HISS run on NiPt₂PdGe₂ in P3m1, trigonal, (112̄0)-oriented surface, t_film = 4.0 Å finished: WF = 4.94 eV
rev-vdW-DF2 run on BiSbSeTe2 in R3m, sheet, 3 layers (remark: doubtful) finished: EA = 5.13 eV
PET-OMAD-S (machine-learned potential) run on IrNb₈ in I4/mmm, tetragonal, (110)-oriented surface, t_film = 20.5 Å finished: surface energy = 2.44 J/m^2
PBE0@PBE run on K₂RbCl₃ in Immm, orthorhombic, (010)-oriented surface, t_film = 12.7 Å finished: calculated lowest direct band-gap energy E_dir = 6.872 eV
HSEsol run on ZnCu₂Au, film, in (110) orientation,, approximately 9 Å in thickness, {101}-oriented in the parent tetragonal frame, cadmium in place of the outermost gold (remark: doubtful) finished: WF = 4.56 eV
HISS run on Au₄BaAs₂ in C2/m, monoclinic, (010)-oriented surface, t_film = 13.2 Å finished: EA = 3.89 eV
r²SCAN+D4 run on ZnCdS₂ in Pmm2, orthorhombic, Se incorporated on the S sublattice (next to 4 Cd), 1 in every 12 substituted (remark: doubtful: it includes the strain energy of another functional's geometry) finished: ΔE_sub = 0.32 eV
r²SCAN+SOC run on Zr₂HfSe₃Te₃, Br incorporated on the Te sublattice (site 3 of 3) in a sheet, 1 in every 9 substituted finished: WF = 4.86 eV